Calculated properties

Compound & Case & Functional & Remark & Aluminum 2p3/2 core-electron binding energy shift (ΔCEBE) from the same level in the substrate [eV] \\
\hline
clean α-Al$_2$O$_3$(0001) & surface Al atom (bonded to 5 O; 1.6 Å below the adsorbate-free surface's top heavy atom; one of 2 alike) beside intact adsorbed WOCl4, coverage 0.73 per nm² & HSE06 ΔSCF on r2SCAN+rVV10 geometries & its lab check passed, but had no case like this; partly dissociated, with a bond stretched by over 18%; at best metastable, as a reacted form is lower; a bond of the surface opens & 0.05 \\